Relaxed structures from a DFT study of these cases:
- an O vacancy with 2 N in place of 2 O beside it near the interface of amorphous ZrO2 on amorphous Al2O3
- an O vacancy near the interface of amorphous ZrO2 on amorphous Al2O3

They can include metastable forms and reference structures, such as a clean host or a free molecule. Learned potentials proposed many of the starting structures, and made any amorphous part.

A periodic cell (Al52N2O155Zr40, charge +5, net moment 1 μB), relaxed in r2SCAN:
249
Lattice="11 0 0 0 11 0 0 0 23.5601" pbc="T T T"
O 6.496 2.67 0.013
O 7.036 7.508 0.048
O 0.611 4.481 0.103
Zr 10.923 6.527 0.105
Al 3.201 7.092 0.098
Zr 1.06 9.431 0.326
Zr 4.532 2.198 0.439
O 9.53 3.119 0.506
O 2.274 0.119 0.568
O 3.613 5.371 0.589
Zr 8.084 1.792 0.817
O 10.044 8.261 1.01
Zr 8.049 8.951 1.05
Zr 4.444 9.932 1.082
O 1.568 7.521 1.341
O 7.357 5.224 1.425
O 4.315 7.698 1.446
O 8.511 10.933 1.443
O 0.753 1.881 1.612
Zr 5.266 5.714 1.843
O 6.272 9.758 1.796
O 4.324 1.017 2.028
O 4.917 3.649 2.043
Zr 10.959 3.749 2.067
O 10.158 5.841 2.064
O 0.698 9.803 2.338
Zr 2.011 0.54 2.704
O 6.954 1.643 2.668
O 3.285 9.795 2.771
O 1.643 4.25 2.924
Zr 10.652 8.02 2.975
O 8.536 8.944 3.119
Zr 8.27 5.383 3.237
Zr 2.963 7.84 3.249
O 6.674 6.764 3.311
O 3.956 6.055 3.431
Zr 7.386 10.748 3.405
O 9.432 3.595 3.467
Zr 5.146 2.391 3.598
O 1.237 6.924 3.953
O 9.026 0.714 4.149
O 3.251 1.583 4.089
O 6.888 3.95 4.16
O 9.414 6.916 4.339
O 0.892 0.719 4.383
Zr 2.595 4.874 4.482
O 6.028 9.553 4.458
Zr 7.501 7.914 4.843
Zr 8.347 2.524 4.876
O 4.373 3.853 4.915
O 10.946 8.928 4.907
O 6.416 1.468 5.205
O 3.437 8.177 5.225
O 1.634 3.342 5.512
Zr 10.317 10.783 5.465
O 7.523 5.971 5.679
O 8.44 9.672 5.671
Zr 2.254 1.395 5.844
Zr 0.054 7.099 5.884
Zr 5.944 4.649 6.089
Zr 4.778 9.361 6.064
O 9.967 1.86 6.226
O 10.357 5.117 6.16
O 1.802 5.86 6.233
O 4.057 0.375 6.345
O 7.828 3.496 6.613
O 6.487 8.243 6.634
O 1.219 10.836 6.659
O 4.356 5.703 7.085
Zr 5.713 1.34 7.21
Zr 0.815 4.106 7.173
Zr 8.644 5.336 7.402
O 9.556 7.299 7.384
O 5.272 3.245 7.542
Zr 7.774 9.61 7.635
O 9.844 10.489 7.626
O 0.96 8.05 7.651
O 1.879 2.361 7.848
Zr 2.93 6.88 7.78
O 5.769 10.258 7.841
O 7.614 0.81 7.91
O 3.707 8.737 7.941
O 6.736 5.373 8.093
Zr 9.451 1.596 8.169
O 10.089 3.643 8.314
Zr 0.765 10.066 8.398
O 1.266 5.556 8.671
O 4.48 1.191 9.08
Zr 5.22 4.685 9.174
Zr 10.731 7.18 9.301
O 0.087 0.868 9.4
O 9.164 5.759 9.381
Zr 4.278 10.082 9.375
O 8.117 8.957 9.502
O 3.941 6.367 9.638
O 2.327 10.697 9.601
Zr 2.409 1.963 9.771
O 3.367 3.834 9.909
O 10.933 9.058 10.078
O 9.09 2.162 10.15
O 6.293 3.244 10.247
O 1.708 7.416 10.213
Zr 9.817 4.127 10.36
O 0.964 3.609 10.586
Zr 2.136 5.406 10.64
O 5.952 10.542 10.609
Zr 5.669 1.522 10.918
O 3.702 8.923 11.04
O 5.831 5.468 11.143
O 10.894 5.936 11.143
Zr 10.353 0.895 11.299
Zr 7.566 9.462 11.314
O 3.77 1.507 11.414
Zr 4.777 7.151 11.497
Zr 1.607 8.968 11.569
O 1.385 1.427 11.68
O 8.361 4.175 11.821
Al 6.615 4.143 12.033
O 8.312 0.347 12.074
O 6.368 8.153 12.091
O 3.294 6.045 12.277
O 0.045 10.263 12.335
O 10.385 2.725 12.445
Al 1.101 3.14 12.354
N 9.049 8.44 12.536
O 6.127 2.481 12.724
Al 2.834 1.147 12.879
Al 10.986 6.281 12.92
O 1.343 7.528 13.046
O 1.021 4.78 13.121
N 9.751 7.854 13.23
Al 9.244 3.801 13.315
O 2.251 10.417 13.343
O 2.353 2.78 13.565
O 9.504 5.514 13.72
O 4.338 0.627 13.78
Al 8.282 0.91 13.757
O 6.735 4.776 13.834
Al 2.904 6.702 13.922
O 3.837 8.283 14.024
Al 0.507 10.565 14.091
Al 5.575 1.748 14.245
O 9.75 0.251 14.415
O 8.738 2.53 14.364
Al 3.75 10.046 14.449
Al 7.93 5.88 14.495
O 4.56 6.046 14.601
O 6.885 0.669 14.765
Al 1.632 4.049 14.829
O 0.867 1.128 15.074
O 7.003 7.26 15.103
Al 5.492 4.721 15.216
Al 5.133 7.686 15.248
Al 10.29 2.044 15.281
O 2.075 5.804 15.259
O 5.184 2.981 15.424
O 10.862 3.768 15.38
O 0.106 9.438 15.384
O 5.29 9.55 15.617
O 8.152 9.57 15.942
O 2.993 10.706 15.913
O 8.389 5.081 16.001
Al 9.705 10.47 16.129
Al 2.214 1.285 16.226
O 2.384 3.123 16.174
Al 6.658 10.621 16.234
O 9.791 7.164 16.386
Al 8.138 7.861 16.382
Al 10.133 5.111 16.558
O 9.672 1.224 16.714
Al 0.051 8.36 16.772
O 5.263 0.706 16.942
O 4.357 7.476 16.853
O 5.854 4.95 17
Al 2.2 6.189 17.027
Al 5.446 2.428 17.161
Al 4.188 10.247 17.213
O 7.18 2.794 17.419
O 0.602 5.506 17.445
O 1.617 7.849 17.397
Al 7.596 4.573 17.488
O 10.288 9.75 17.697
Al 8.396 1.601 17.824
O 7.266 7.406 17.829
O 7.57 0.055 17.857
O 2.529 1.464 17.929
Al 2.558 3.318 17.971
O 9.524 4.314 18.094
O 3.153 5.14 18.072
Al 5.506 7.723 18.133
O 5.475 9.482 18.339
O 4.419 3.117 18.441
O 2.881 10.042 18.429
Al 4.886 4.947 18.591
Al 2.05 8.622 18.926
O 1.116 3.523 19.051
Al 0.077 5.012 19.158
O 7.512 5.097 19.188
Al 6.883 10.152 19.224
Al 10.601 10.4 19.337
O 8.947 2.087 19.371
O 5.216 6.564 19.394
Al 2.587 0.479 19.496
Al 7.903 6.934 19.54
O 9.638 6.806 19.64
O 0.762 0.648 19.706
Al 8.72 3.866 19.793
O 0.54 8.974 19.774
O 7.535 8.738 20.006
O 1.047 6.23 20.109
O 2.952 7.919 20.218
O 6.592 0.463 20.417
O 2.655 2.015 20.442
Al 0.883 2.336 20.354
O 5.235 4.367 20.413
O 9.318 10.807 20.462
Al 10.905 7.531 20.565
Al 3.865 3.21 20.683
O 10.221 4.197 20.688
Al 8.147 1.341 20.786
O 3.646 10.617 20.812
Al 2.575 6.299 21.019
O 7.774 3.13 21.161
Al 5.537 6.002 21.177
O 7.2 6.715 21.259
O 2.871 4.524 21.374
Al 3.872 8.849 21.44
Al 5.172 0.235 21.524
O 4.939 2.219 21.697
Al 7.119 8.456 21.776
O 5.559 9.315 21.79
Al 6.269 3.437 21.924
O 4.207 6.922 21.967
O 0.348 2.392 22.07
Al 9.504 10.638 22.212
O 0 8.057 22.265
O 8.483 1.042 22.505
Al 10.23 3.827 22.505
O 8.4 9.362 22.617
O 6.097 5.032 22.674
O 1.842 6.341 22.678
O 9.31 5.504 22.859
O 0.042 10.932 22.985
Al 2.376 4.515 23.133
O 3.024 8.883 23.095
Al 7.586 5.849 23.235
O 5.042 0.318 23.287
Al 1.185 1.485 23.435
O 2.661 2.741 23.439

A periodic cell (Al52N2O155Zr40, charge +5, net moment 1 μB), relaxed in r2SCAN:
249
Lattice="11 0 0 0 11 0 0 0 23.5601" pbc="T T T"
O 6.52 2.668 0.012
O 0.611 4.511 0.12
Zr 10.915 6.559 0.103
Al 3.172 7.124 0.103
O 7.039 7.552 0.057
Zr 4.539 2.235 0.431
Zr 1.063 9.457 0.356
O 9.532 3.143 0.526
O 2.267 0.147 0.599
O 3.588 5.399 0.588
Zr 8.106 1.792 0.832
O 10.062 8.304 1.018
Zr 8.056 9.003 1.061
Zr 4.464 9.95 1.079
O 1.59 7.528 1.312
O 7.338 5.265 1.415
O 4.315 7.741 1.424
O 8.566 10.948 1.481
O 0.764 1.912 1.643
Zr 5.223 5.744 1.849
O 6.291 9.815 1.81
O 4.332 1.056 2.023
O 4.938 3.669 2.011
Zr 10.965 3.781 2.092
O 10.133 5.877 2.067
O 0.737 9.774 2.404
Zr 2.032 0.574 2.733
O 6.976 1.634 2.67
O 3.311 9.848 2.754
O 1.601 4.314 2.998
Zr 10.589 8.038 3.003
O 8.506 8.917 3.131
Zr 8.248 5.362 3.206
Zr 2.885 7.918 3.238
O 3.884 6.145 3.404
O 6.615 6.714 3.361
O 9.431 3.611 3.487
Zr 7.393 10.753 3.478
Zr 5.152 2.385 3.57
O 1.155 6.993 3.966
O 3.23 1.636 4.073
O 9.065 0.731 4.178
O 6.892 3.941 4.159
O 9.343 6.893 4.364
O 6.004 9.496 4.448
O 0.945 0.715 4.465
Zr 2.596 4.965 4.53
O 4.35 3.891 4.751
Zr 7.437 7.881 4.849
Zr 8.324 2.521 4.905
O 10.857 8.941 4.963
O 6.462 1.427 5.169
O 3.305 8.332 5.201
Zr 10.359 10.818 5.495
O 1.724 3.375 5.576
O 8.378 9.719 5.629
O 7.425 5.951 5.752
Zr 2.338 1.396 5.895
Zr 10.933 7.103 5.911
Zr 5.777 4.694 6.017
Zr 4.739 9.384 6.061
O 4.17 0.361 6.152
O 1.653 5.918 6.208
O 10.007 1.896 6.28
O 10.211 5.162 6.258
O 4.248 5.955 6.564
O 7.7 3.413 6.656
O 6.47 8.261 6.657
O 1.357 10.798 6.734
Zr 0.741 4.104 7.148
Zr 5.771 1.358 7.255
O 4.9 3.225 7.285
Zr 8.444 5.245 7.414
O 9.243 7.386 7.361
Zr 7.814 9.575 7.548
O 9.933 10.379 7.608
O 7.771 0.693 7.689
Zr 2.932 6.833 7.72
O 0.738 7.919 7.773
O 1.605 2.336 7.864
O 5.786 10.293 7.87
O 3.671 8.739 8.034
O 6.493 5.182 8.117
Zr 9.493 1.567 8.205
O 9.978 3.67 8.341
Zr 0.831 9.943 8.403
O 3.948 1.013 8.628
O 1.592 5.359 8.584
O 6.214 2.175 9.208
Zr 5.237 4.083 9.191
Zr 10.026 7.47 9.302
O 8.889 5.746 9.419
Zr 4.301 10.194 9.399
O 0.02 0.745 9.463
O 4.156 6.005 9.454
O 8.419 8.833 9.517
Zr 2.38 1.83 9.648
O 2.246 10.495 9.81
O 3.298 3.629 10.01
O 9.028 2.19 10.219
O 0.115 8.927 10.18
O 2.31 7.401 10.311
Zr 9.78 4.173 10.359
Zr 2.098 5.345 10.517
O 6.15 10.505 10.51
O 0.799 3.618 10.573
O 10.917 6.088 10.923
Zr 6.143 1.497 11.035
O 6.053 3.869 11.076
Zr 4.447 7.22 11.077
O 3.863 9.133 11.226
O 4.165 1.276 11.277
Zr 7.553 9.268 11.291
Zr 10.312 0.871 11.368
O 6.35 7.759 11.489
Zr 1.707 9.057 11.529
O 1.599 1.436 11.581
O 8.243 0.32 12.061
O 8.683 4.224 12.097
O 3.43 5.963 12.243
Al 1.148 3.061 12.267
N 9.407 8.002 12.362
O 0.062 10.285 12.353
Al 7.002 3.945 12.516
Al 3.04 1.176 12.726
O 10.537 2.451 12.651
Al 10.957 6.405 12.729
O 6.619 2.233 12.996
O 0.708 4.7 13.014
O 1.351 7.504 12.978
N 8.752 8.564 13.135
O 2.303 10.489 13.303
O 2.45 2.874 13.459
Al 9.838 3.981 13.571
Al 8.212 1.142 13.731
O 4.404 0.672 13.822
O 9.579 5.834 13.804
Al 2.97 6.704 13.864
O 6.716 4.863 13.963
O 3.803 8.313 14.094
Al 0.533 10.638 14.071
O 9.7 0.357 14.396
Al 5.651 1.683 14.446
O 8.814 2.724 14.381
Al 3.744 10.079 14.445
Al 7.967 5.955 14.547
O 4.538 6.082 14.712
Al 1.675 4.03 14.781
O 7.01 0.706 14.959
O 0.882 1.16 15.074
Al 10.276 2.024 15.242
O 2.067 5.779 15.157
O 6.997 7.305 15.153
O 10.862 3.818 15.253
Al 5.472 4.772 15.315
Al 5.11 7.731 15.299
O 0.067 9.47 15.309
O 5.21 3.019 15.484
O 5.306 9.594 15.631
O 2.993 10.719 15.914
O 8.413 5.138 16.037
O 8.167 9.575 16.034
Al 9.688 10.521 16.09
Al 2.217 1.29 16.23
O 2.375 3.127 16.151
Al 6.691 10.617 16.338
O 9.814 7.208 16.443
Al 8.146 7.879 16.443
Al 10.137 5.237 16.587
O 9.7 1.269 16.724
Al 0.077 8.434 16.733
Al 2.222 6.207 16.949
O 4.356 7.555 16.915
O 5.262 0.741 16.957
O 5.881 4.991 17.063
Al 5.47 2.452 17.232
Al 4.202 10.252 17.204
O 1.631 7.869 17.342
O 0.652 5.499 17.411
O 7.201 2.836 17.472
Al 7.626 4.612 17.53
O 10.35 9.825 17.655
Al 8.438 1.647 17.843
O 7.602 0.109 17.919
O 2.541 1.489 17.927
O 7.276 7.408 17.876
Al 2.564 3.342 17.954
O 3.18 5.16 17.999
O 9.562 4.373 18.106
Al 5.527 7.766 18.183
O 5.537 9.535 18.326
O 2.902 10.057 18.424
O 4.412 3.144 18.48
Al 4.885 4.986 18.617
Al 2.068 8.624 18.894
O 1.146 3.543 19.057
Al 0.118 5.028 19.152
O 7.548 5.124 19.23
Al 6.923 10.189 19.271
Al 10.626 10.431 19.317
O 8.991 2.133 19.394
O 5.212 6.596 19.425
Al 2.602 0.499 19.496
Al 7.916 6.953 19.584
O 0.78 0.674 19.713
O 9.647 6.847 19.66
O 0.558 8.993 19.739
Al 8.758 3.905 19.827
O 7.526 8.751 20.04
O 1.075 6.27 20.07
O 2.966 7.949 20.207
Al 0.904 2.359 20.371
O 5.254 4.395 20.415
O 9.334 10.819 20.448
O 6.617 0.498 20.453
O 2.671 2.029 20.455
Al 10.928 7.564 20.559
Al 3.882 3.231 20.669
O 10.264 4.236 20.704
Al 8.18 1.375 20.802
O 3.667 10.642 20.8
Al 2.586 6.33 21.014
O 7.809 3.164 21.188
Al 5.531 6.022 21.202
O 7.199 6.73 21.295
O 2.883 4.549 21.358
Al 3.868 8.88 21.444
Al 5.18 0.266 21.533
O 4.955 2.25 21.694
Al 7.114 8.476 21.814
O 5.556 9.34 21.812
Al 6.292 3.455 21.939
O 4.199 6.949 21.976
O 0.354 2.415 22.085
Al 9.53 10.645 22.201
O 10.997 8.087 22.259
O 8.525 1.058 22.512
Al 10.233 3.85 22.526
O 8.406 9.394 22.622
O 6.086 5.046 22.69
O 1.827 6.357 22.654
O 9.304 5.527 22.868
O 0.057 10.95 22.993
Al 2.368 4.54 23.12
O 3.002 8.917 23.082
Al 7.576 5.888 23.231
O 5.032 0.348 23.287
O 2.66 2.769 23.438
Al 1.189 1.511 23.457

A periodic cell (Al52N2O155Zr40, charge +6), relaxed in r2SCAN:
249
Lattice="11 0 0 0 11 0 0 0 23.5601" pbc="T T T"
O 6.516 2.657 0.016
O 0.609 4.503 0.117
Zr 10.913 6.551 0.095
Al 3.174 7.117 0.098
O 7.032 7.542 0.053
Zr 1.063 9.448 0.341
Zr 4.535 2.218 0.422
O 9.53 3.136 0.522
O 2.268 0.138 0.596
O 3.586 5.392 0.587
Zr 8.105 1.784 0.826
O 10.059 8.299 1.005
Zr 8.052 8.992 1.046
Zr 4.461 9.941 1.079
O 1.585 7.525 1.32
O 7.339 5.255 1.404
O 4.31 7.733 1.424
O 8.56 10.94 1.483
O 0.76 1.902 1.637
Zr 5.223 5.729 1.833
O 6.292 9.806 1.799
O 4.338 1.04 2.021
O 4.933 3.656 2.006
Zr 10.964 3.768 2.08
O 10.128 5.871 2.06
O 0.729 9.776 2.394
Zr 2.025 0.561 2.723
O 6.984 1.633 2.681
O 3.308 9.836 2.762
O 1.603 4.308 2.982
Zr 10.59 8.047 2.985
O 8.508 8.907 3.12
Zr 8.258 5.359 3.182
Zr 2.886 7.904 3.227
O 6.616 6.707 3.347
O 3.886 6.132 3.399
O 9.43 3.61 3.484
Zr 7.402 10.745 3.458
Zr 5.146 2.372 3.557
O 1.143 6.996 3.968
O 3.221 1.629 4.065
O 6.885 3.939 4.146
O 9.068 0.737 4.164
O 9.347 6.893 4.358
O 5.997 9.495 4.42
O 0.937 0.716 4.461
Zr 2.593 4.95 4.512
O 4.344 3.876 4.746
Zr 7.43 7.871 4.821
Zr 8.314 2.518 4.888
O 10.844 8.952 4.957
O 6.451 1.437 5.187
O 3.306 8.298 5.211
Zr 10.352 10.831 5.485
O 1.699 3.378 5.572
O 8.353 9.744 5.61
O 7.429 5.949 5.735
Zr 2.328 1.405 5.88
Zr 10.932 7.112 5.878
Zr 5.793 4.673 5.982
Zr 4.738 9.392 6.023
O 4.156 0.369 6.166
O 1.653 5.918 6.195
O 9.985 1.892 6.284
O 10.212 5.188 6.279
O 7.695 3.427 6.648
O 4.259 5.927 6.568
O 6.458 8.255 6.627
O 1.348 10.812 6.739
Zr 0.739 4.113 7.153
Zr 5.771 1.357 7.256
O 4.906 3.236 7.278
Zr 8.438 5.254 7.401
O 9.194 7.44 7.358
Zr 7.819 9.549 7.516
O 9.918 10.373 7.604
O 7.754 0.678 7.721
Zr 2.941 6.832 7.662
O 0.699 7.92 7.774
O 1.618 2.352 7.869
O 5.776 10.271 7.852
O 3.623 8.745 7.989
O 6.5 5.22 8.11
Zr 9.474 1.569 8.207
O 9.981 3.665 8.347
Zr 0.812 9.953 8.392
O 1.569 5.403 8.588
O 3.966 1.027 8.657
Zr 5.232 4.13 9.148
O 6.223 2.236 9.196
Zr 10.061 7.469 9.258
Zr 4.252 10.171 9.338
O 8.926 5.757 9.4
O 0.013 0.747 9.451
O 4.159 6.049 9.466
O 8.42 8.851 9.587
Zr 2.378 1.842 9.651
O 2.227 10.5 9.801
O 3.297 3.657 9.967
O 9.049 2.195 10.237
O 0.091 8.925 10.198
Zr 9.782 4.181 10.366
O 2.305 7.415 10.36
Zr 2.131 5.355 10.502
O 6.074 10.591 10.47
O 0.81 3.66 10.595
Zr 6.017 1.606 11.024
O 10.868 6.139 11.008
O 6.005 3.88 11.088
Zr 4.455 7.244 11.107
O 3.871 9.16 11.203
Zr 7.442 9.425 11.205
O 4.079 1.364 11.285
Zr 10.331 0.872 11.359
O 6.359 7.843 11.522
Zr 1.709 9.057 11.534
O 1.558 1.43 11.579
O 8.264 0.272 12.07
O 8.665 4.224 12.094
O 3.452 5.956 12.247
Al 1.149 3.059 12.276
O 0.061 10.273 12.368
Al 6.988 3.949 12.513
O 10.526 2.47 12.643
Al 3.01 1.176 12.75
Al 0.063 6.333 12.798
O 6.625 2.227 12.98
O 1.391 7.496 13.015
O 0.756 4.677 13.057
N 9.61 8.305 13.171
N 8.611 8.753 13.23
O 2.305 10.487 13.306
O 2.446 2.844 13.469
Al 9.816 3.964 13.57
Al 8.217 1.139 13.726
O 4.422 0.656 13.784
O 9.585 5.845 13.772
Al 2.998 6.698 13.874
O 6.718 4.851 13.969
O 3.842 8.31 14.061
Al 0.548 10.644 14.084
O 9.705 0.353 14.398
Al 5.654 1.669 14.44
O 8.809 2.714 14.388
Al 3.769 10.072 14.436
Al 7.974 5.929 14.553
O 4.557 6.08 14.713
Al 1.679 4.022 14.791
O 7.015 0.691 14.942
O 0.885 1.158 15.083
O 7.034 7.307 15.131
O 2.084 5.77 15.162
Al 10.278 2.023 15.253
O 10.855 3.818 15.254
Al 5.47 4.758 15.321
Al 5.133 7.73 15.291
O 0.068 9.464 15.307
O 5.208 3.004 15.475
O 5.323 9.587 15.613
O 3.01 10.719 15.899
O 8.428 5.119 16.033
O 8.184 9.56 16.003
Al 9.697 10.523 16.105
Al 2.226 1.284 16.236
O 2.377 3.12 16.156
Al 6.7 10.608 16.331
O 9.825 7.199 16.424
Al 8.159 7.868 16.452
Al 10.147 5.215 16.596
O 9.709 1.265 16.732
Al 0.085 8.424 16.737
O 5.274 0.729 16.943
O 4.372 7.559 16.903
Al 2.226 6.196 16.956
O 5.892 4.982 17.059
Al 5.474 2.439 17.227
Al 4.21 10.243 17.201
O 1.64 7.861 17.338
O 0.657 5.491 17.415
O 7.205 2.821 17.46
Al 7.634 4.595 17.528
O 10.353 9.813 17.655
Al 8.439 1.636 17.847
O 7.619 0.087 17.905
O 2.554 1.48 17.928
O 7.28 7.395 17.87
Al 2.573 3.334 17.96
O 3.19 5.154 18.001
O 9.563 4.358 18.105
Al 5.532 7.76 18.182
O 5.548 9.53 18.315
O 2.907 10.049 18.415
O 4.422 3.135 18.472
Al 4.896 4.974 18.619
Al 2.076 8.616 18.892
O 1.15 3.534 19.055
Al 0.121 5.018 19.159
O 7.548 5.111 19.226
Al 6.933 10.179 19.267
Al 10.632 10.421 19.319
O 8.986 2.125 19.396
O 5.222 6.587 19.423
Al 2.608 0.489 19.495
Al 7.918 6.938 19.583
O 0.785 0.665 19.708
O 9.65 6.836 19.65
O 0.563 8.983 19.733
Al 8.758 3.896 19.831
O 7.527 8.735 20.033
O 1.077 6.262 20.07
O 2.973 7.938 20.202
O 6.619 0.49 20.443
Al 0.908 2.349 20.368
O 5.254 4.386 20.415
O 9.333 10.809 20.442
O 2.675 2.021 20.453
Al 10.929 7.556 20.553
Al 3.882 3.223 20.677
O 10.265 4.231 20.701
Al 8.178 1.368 20.804
O 3.668 10.632 20.795
Al 2.587 6.322 21.013
O 7.814 3.158 21.196
Al 5.529 6.013 21.202
O 7.203 6.715 21.296
O 2.883 4.542 21.36
Al 3.87 8.871 21.44
Al 5.183 0.253 21.526
O 4.958 2.24 21.695
Al 7.113 8.465 21.806
O 5.558 9.331 21.802
Al 6.293 3.447 21.942
O 4.199 6.942 21.976
O 0.352 2.407 22.08
Al 9.531 10.634 22.194
O 0.001 8.083 22.253
O 8.524 1.044 22.512
Al 10.232 3.842 22.52
O 8.406 9.382 22.614
O 6.08 5.037 22.692
O 1.826 6.352 22.655
O 9.305 5.521 22.862
O 0.058 10.943 22.985
Al 2.366 4.531 23.119
O 3.002 8.908 23.079
Al 7.575 5.881 23.217
O 5.027 0.333 23.281
Al 1.188 1.502 23.449
O 2.658 2.759 23.435
